First-principles data

When C12H8Cl2CoN4 in No. 43 is calculated with r²SCAN+rVV10, the hole mass (along c) is 9.3 m_e. We ran r²SCAN+rVV10 on LiBaCeS3 in No. 63 and found that its hole mass (along a) is 19 m_e. When RbBr2Cl in No. 160 is calculated with r²SCAN+rVV10, the hole mass (in the ab plane) is 3.2 m_e and the hole mass (along c) is 1.4 m_e. When Y3RuO7 in No. 20 is calculated with DFT-r2SCAN, the hole mass (along a) is 1.6 m_e and the hole mass (along b) is 35 m_e. We ran r²SCAN+rVV10 on Rb2Na3Br5 in C2/m and found that its hole mass (at 11° from c) is 1.1 m_e, its hole mass (at 11° from the normal to the bc plane) is 5.5 m_e and its hole mass (along b) is 13 m_e. We ran DFT-r2SCAN on Ba2ScF8 in C2/m and found that its hole mass (along b) is 12 m_e, its hole mass (at 3° from the normal to the ab plane) is 13 m_e and its hole mass (at 3° from a) is 25 m_e. We ran r²SCAN+rVV10 on RbCuCl2 in No. 166 and found that its hole mass (in the ab plane) is 38 m_e and its hole mass (along c) is 7.5 m_e. We ran r²SCAN+rVV10 on Np2Br3Cl3 in P-6 and found that its hole mass (along c) is 46 m_e. We ran r²SCAN+rVV10 on K2Mg2BiSb in No. 99 and found that its hole mass (in the ab plane) is 0.38 m_e. We ran DFT-r2SCAN on TlCuAsO4 in No. 15 and found that its hole mass (at 8° from [101]) is 3.4 m_e, its hole mass (along b) is 3.7 m_e and its hole mass (at 26° from a) is 9.1 m_e. We ran r²SCAN+U+rVV10 on Rb2CoI4 in No. 11 and found that its hole mass (along b) is 1.4 m_e, its hole mass (at 2° from the normal to the bc plane) is 5.3 m_e and its hole mass (at 2° from c) is 14 m_e. We ran r²SCAN+U+rVV10 on ScVO2Br2 in No. 25 and found that its hole mass (along a) is 1.9 m_e and its hole mass (along b) is 2.5 m_e. We ran DFT-r2SCAN on Na2Zn2O3 in No. 96 and found that its hole mass (in the ab plane) is 2.9 m_e and its hole mass (along c) is 2.9 m_e. When RbFe2Se3 in No. 63 is calculated with r²SCAN+rVV10, the hole mass (along c) is 0.95 m_e, the hole mass (along a) is 1.7 m_e and the hole mass (along b) is 2.5 m_e. We ran DFT-r2SCAN on melilite-type Sm2Be2GeO7 and found that its hole mass (in the ab plane) is 25 m_e and its hole mass (along c) is 8.0 m_e. We ran r²SCAN+rVV10 on C17H14O6S in No. 2 and found that its hole mass (at 9° from [01−1]) is 7.0 m_e, its hole mass (at 14° from [111]) is 13 m_e and its hole mass (at 18° from a) is 29 m_e. We ran r²SCAN+rVV10 on C6H15BrN3NaO3 in No. 159 and found that its hole mass (in the ab plane) is 14 m_e and its hole mass (along c) is 26 m_e. When C4H16Cl4N2O2Pd in No. 14 is calculated with r²SCAN+rVV10, the hole mass (along c) is 4.0 m_e and the hole mass (along b) is 5.4 m_e. When YbCo4O8 in No. 12 is calculated with r²SCAN+U, the hole mass (at 14° from a) is 1.6 m_e, the hole mass (along b) is 3.2 m_e and the hole mass (at 14° from the normal to the ab plane) is 12 m_e. We ran r²SCAN+rVV10 on lead monoselenide in No. 186 and found that its hole mass (in the ab plane) is 0.45 m_e and its hole mass (along c) is 0.18 m_e. Experiment gives PbSe (Fm-3m) a hole mass of 0.34 m_e (300 K). Experiment gives PbSe (halite, Fm-3m) a hole mass of 0.34 m_e. We ran r²SCAN+rVV10 on C15H15N3O5S in No. 2 and found that its hole mass (along a) is 8.0 m_e. When Li2ZnH4 in No. 62 is calculated with DFT-r2SCAN, the hole mass (along b) is 1.4 m_e, the hole mass (along a) is 1.4 m_e and the hole mass (along c) is 1.5 m_e. We ran r²SCAN+rVV10 on C20H24N4O6 in P-1 and found that its hole mass (at 19° from [11−1]) is 6.2 m_e and its hole mass (at 34° from the normal to the bc plane) is 17 m_e. When α-mercury diiodide in No. 137 is calculated with r²SCAN+rVV10, the hole mass (in the ab plane) is 0.88 m_e and the hole mass (along c) is 1.1 m_e. When HgI2 (phase not stated) is measured, the hole mass is 1.03 m_e (single crystal, in the basal plane, 1.2 K, cyclotron resonance) and the hole mass is 1.55 m_e (along c, polaron mass, at 5 K or lower, cyclotron resonance).